First-principles data

rhombohedral Ni3S2 by r2SCAN -> Ni–S nearest-neighbor distance 2.24 angstrom
BiCuS (space group #1) by r2SCAN -> Cu–S nearest-neighbor distance 2.25 angstrom, Bi–S nearest-neighbor distance 2.65 angstrom